Computed values

trigonal InNa₃Cl₆(0001) surface (12.4 Å film) was studied in HSE, where its ionisation energy equals 9.3 eV.

Within N12-SX, trigonal CdPb₂Te₃(11-20) surface (P-3m1, trigonal) (11.1 Å film) is found to have an ionisation energy of 4.9 eV.

Within HSE, monoclinic MgBa₂O₃(001) surface (C2/c, monoclinic) (18.7 Å film) is found to have an ionisation energy of 4.9 eV.

monoclinic Ga₃InN₂As₂(010) surface (Cm, monoclinic) (3.6 Å film) was studied in r2SCAN+D3(BJ), where its ionisation energy equals 5.5 eV.

Within HSEsol, tetragonal ZnAs₂(001) surface (P4₃2₁2, tetragonal) (14.5 Å film) is found to have an ionisation energy of 5.2 eV.

Within GGA-PBEsol, a (11-20)-oriented film of NaKGe₂As₂ (about 8 Å thick, with In for the outermost Na) is found to have an ionisation energy of 3.4 eV.

The (100) surface of Pb4SnSe2Te3 (Imm2) (8.9 Å film) was studied in SOGGA, where its ionisation energy equals 4.6 eV.

Within mBEEF, trigonal SnSc₂MgO₆(10-10) surface (P-3m1, trigonal) (5.8 Å film) is found to have an ionisation energy of 6.0 eV.